Computed values

DFT-PBEsol predicts that Ga2AlSb3 (Cm) has a V/N of 29 Å3/atom.

PET-OMAD-S (machine-learned potential) gives copper tantalum selenide (P-43m, no. 215) a lowest optical phonon frequency at Γ (imaginary shown as negative) of 72.22 cm^-1.

MACE-MPA-0 (machine-learned potential) gives BiMg2O6Sc (P4/mmm, no. 123) a heat of formation of -1.8 eV atom⁻¹.

PET-OMAD-S (machine-learned potential) predicts that AlSn (P-6m2, no. 187) (uniaxial [0001] strain of -4.5%) (remark: without LO-TO splitting) has a highest-frequency Γ mode without LO–TO splitting of 235 cm^-1.

DFT-PBEsol gives Ba2Ge3O12Zr2 (R-3, no. 148) (at the lattice parameters of Ba2Zr2Ti3O12) an average nearest-neighbour interatomic distance of 1.986 Å and an average distance from the Ge site to its first coordination shell of 1.897 Å.

DFT-PBE predicts that H2Li2OS (Pm, no. 6) has a lattice constant a of 3.521 Å, a lattice constant b of 3.670 Å, a lattice constant c of 5.359 Å, a crystallographic density Dx of 1.542 g/cm³, an average nearest-neighbour interatomic distance of 1.425 Å and a cell angle beta (conventional cell) of 96.14 deg.

MS2 gives CNbPV (P-6m2, no. 187) ((10-10) in-plane biaxial strain of -2.4%, no out-of-plane cell relaxation) (remark: doubtful: the k-mesh, or the interpolation on it, may be too coarse) a near-Fermi-level density of states (DOS, window half-width ≈ 0.2 eV) of 0.336 states/eV per atom.

DFT-PBE gives BLaZn3 (Pm-3m, no. 221) (external pressure of 4 GPa) a lattice constant a of 4.384 Å, a crystallographic density Dx of 6.817 g/cm³, an average nearest-neighbour interatomic distance of 2.373 Å and a ⟨d⟩ from the Zn site to its 2 NNs of 2.192 Å.

PBE+U gives CdF9Fe2K3 (P4/mmm, no. 123) a net magnetization of 0.0 μB/atom.

HSE06@PBE gives Sn3Ge3N8 (R3) (-2.4% biaxial strain in the (0001) plane) a calculated bandgap of 2.1 eV.

AM05 predicts that TaNb2P3 (P-3m1) has a calculated bandgap of 0.0 eV.

DFT (LDA) predicts that ordered Ga0.6Al0.4P (Cm, no. 8) (uniaxial [100] strain of -2%) has a largest P–ligand distance in the first coordination shell of 2.346 Å and an average transverse strain of 0.444 %.

DFT-PBE gives PTO (Pm-3m, no. 221) (external pressure of 20 GPa) a lattice constant a of 3.844 Å, a crystallographic density Dx of 8.857 g/cm³, an average nearest-neighbour interatomic distance of 2.081 Å and a ⟨d⟩ from the Ti site to its 6 NNs of 1.922 Å. As measured, PbTiO3 (cubic perovskite, Pm-3m) at ambient pressure has a = 3.961 Å. As measured, PbTiO3 (perovskite, P4mm) at ambient pressure has a density of 8.014 g/cm³ (from unit-cell volume).

DFT-PBEsol gives CaPd2Si2 (I4/mmm) (at 6 GPa) a near-Fermi-level density of states (DOS, window half-width ≈ 0.2 eV) of 0.527 states/eV per atom.

MACE-MPA-0 (machine-learned potential) gives Fe4Pd (R-3m, no. 166) a heat of formation of 0.1 eV atom⁻¹.

DFT-PBE predicts that Co2PdPtSi4 (Pm, no. 6) has a heat of formation of -0.5 eV atom⁻¹.

PBE+D3(BJ) gives 4H-cadmium(II) bromide a low-frequency dielectric constant of 8. Experiment gives CdBr2 (C19, R-3m) a static permittivity of 8.6 (low frequency).

DFT (LDA) gives a sheet of SnGaSbTe4 an average nearest-neighbour interatomic distance of 2.918 Å, a thickness between the outermost atoms of 10.55 Å, a lattice constant a of 4.153 Å and a ⟨d⟩ from the Ga site to its 6 NNs of 2.870 Å.

DFT-r2SCAN gives Al2Fe2O6Sr (I4cm, no. 108) a net magnetization of 0.0 μB/atom.

PBE+D3(BJ) gives ordered W0.5Mo0.5Se2 (C2/m, no. 12) (uniaxial [010] strain of -3%) a lattice constant a of 26.26 Å, a lattice constant b of 3.182 Å, a lattice constant c of 5.712 Å, a crystallographic density Dx of 8.494 g/cm³, an average nearest-neighbour interatomic distance of 2.518 Å and a d_min(Se–first shell) of 2.515 Å.

DFT-PBE gives RuMoS5 (I4mm) a near-Fermi-level density of states (DOS, window half-width ≈ 0.2 eV) of 1.010 states/eV per atom.

DFT-r2SCAN gives GeSi5 (Pmma) (at 4.5 GPa) (remark: without LO-TO splitting) a highest-frequency Γ mode without LO–TO splitting of 532 cm^-1.

GFN1-xTB (tight binding) predicts that ordered InP0.5As0.5 (Ima2, no. 46) has a V/N of 27 Å3/atom.

DFT-PBE predicts that Sn (P43212) (remark: doubtful: the gap is so narrow that the bands may be crossed or inverted) has a calculated minimum direct energy gap of 0.113 eV. In experiments on Sn (α (gray tin), Fd-3m), the band gap is 0.0 eV (zero-gap).